Computed values

Compound	Space group	System	Theory	Remark	Result
Ru2Rh2Co	Immm	-	DFT-HSE06	doubtful	volume 13.3 Å³/atom
cesium hexafluoroaurate	R-3	-	DD-PBE0	-	calculated band gap 7.23 eV
CoPtSi4	P4/mmm	at a pressure of 9 GPa	DFT-r2SCAN	-	volume 13.5 Å³/atom
ordered K0.5Na0.5SrBr3	R3	-	MACE-MPA-0+D3(BJ) (machine-learned potential)	-	volume 35.7 Å³/atom